First-principles data

DFT-PBEsol gives a neutral Pb vacancy (next to 6 Se) in MgPb5S2Se4 in P-1 (36-atom cell) a mean radial displacement of the defect's first coordination shell (positive outward) of 0.115 Å and a maximum host-atom displacement Δr_max of 0.184 Å.
DFT-r2SCAN gives YCo2Zn in R3m a density of states N(E) averaged over approximately EF ± 0.2 eV of 0.486 states/eV per atom, a Fermi velocity averaged over the Fermi surface of 4.036 10⁵ m/s, a spin polarisation in the vicinity of the Fermi level of 14.12 % and a max. atomic spin moment ms of 1.646 Bohr magnetons.
DFT-HSE06 gives the dipotassium ditelluride (11-20) surface in P6_3/mmc (11.1 Å film) a VBM depth below vacuum of 4.12 eV.
DFT-r2SCAN gives zinc incorporated on the aluminum sublattice (12-fold site) in NpAl4 in C2/c (1 in 24) (remark: not the ground state) a density of states N(E) averaged over approximately EF ± 0.4 eV of 0.449 states/eV per atom, a spin polarisation in the vicinity of the Fermi level of 16.02 %, a net spin magnetic moment per cell of 24.09 Bohr magnetons and a max. atomic spin moment ms of 3.719 Bohr magnetons.
DFT-HSE06 gives W4B3 in C2/m (remark: doubtful: it includes the strain energy of another functional's geometry) a formation energy of -0.22 eV/atom.
DFT (LDA) predicts that a neutral H interstitial in Sr2TlSbO6 in R-3 (30-atom cell, from the pure elements) (remark: doubtful: it includes the strain energy of another functional's geometry) has a formation energy E_f of -0.60 eV.
DFT-r2SCAN gives the Sc2SbS (100) surface in Pnma (9.9 Å film) a work function φ of 4.17 eV.
DFT-r2SCAN predicts that Ag2CdSiS2Se2 in Fmm2 has a computed band gap of 0.93 eV.
DFT-HSE06 predicts that a thin film exposing the (110) face of Sc2ZnGa (about 9 Å thick, with In for the outermost Ga) has a work function φ of 4.02 eV.
DFT-PBEsol predicts that silver incorporated on the cadmium sublattice in BeCdGe2P4 in I-4 (1 in 5) has a substitution energy E_sub of 0.94 eV.
DFT-r2SCAN gives Ge substituting for Al (site 6 of 10) in AgAl5 in P3m1 (1 in 40) a density of states N(E) averaged over approximately EF ± 0.4 eV of 0.349 states/eV per atom.
rev-vdW-DF2 predicts that a nanosheet of elemental phosphorus in P-3m1 (3 layers) has an EA of 4.79 eV.
HISS predicts that the La5Ag4Al (101) surface in P4/mmm (11.0 Å film) (remark: doubtful: it includes the strain energy of another functional's geometry) has a specific surface energy of 1.04 J m-2.
DFT-HSE06 gives lanthanum incorporated on the strontium sublattice (site 2 of 2) in Sr3Cu4As4 in P-3m1 (1 in 9) a density of states N(E) averaged over approximately EF ± 0.4 eV of 0.295 states/eV per atom.
DFT-r2SCAN predicts that TiTaAl2C4 in C2/m has a density of states N(E) averaged over approximately EF ± 0.2 eV of 0.297 states/eV per atom.
DFT-HSE06 predicts that Y2ScGa3O9 in P6_3 has a volume per atom of 11.8 Å³ per atom.
PET-MAD-S 1.6 (machine-learned potential) predicts that Sn2Pb2SeTe3 in Cm has a volume per atom of 32.6 Å³ per atom.
DFT-HSE06 gives LaIr6Sn4 in P-6m2 a density of states N(E) averaged over approximately EF ± 0.4 eV of 0.323 states/eV per atom.
DFT-r2SCAN gives neutral mercury on the palladium site (11-fold site) in Pd5HgAs in P4/mmm (28-atom cell) a density of states N(E) averaged over approximately EF ± 0.4 eV of 0.289 states/eV per atom.
r2SCAN+SOC predicts that the (100) surface of Ti2TaNbN4 in I4/mmm (10.8 Å film) has a density of states N(E) averaged over approximately EF ± 0.2 eV of 0.424 states/eV per atom.
DFT-HSE06 predicts that the monoclinic wolframite-type copper(II) tungstate (010) surface (16.6 Å film) (remark: not the ground state) has an EA of 6.34 eV.
HISS gives a thin film exposing the (110) face of Sr2Ir (about 8 Å thick, with Pt for the outermost Ir) a computed band gap of 0.00 eV.
DFT (LDA) gives the ordered W0.6Mo0.4 (0001) surface in R-3m (13.6 Å film) (remark: doubtful: it includes the strain energy of another functional's geometry) a specific surface energy of 3.81 J m-2.
DFT-HSE06 gives silver incorporated on the copper sublattice in 3R-copper(I) aluminate (1 in 16) a cell parameter a of 2.857 Å, a lattice constant c of 17.02 Å, an avg. dopant–NN distance (2 neighbors) of 2.020 Å and a lattice volume change on a per-atom basis of 0.660 %.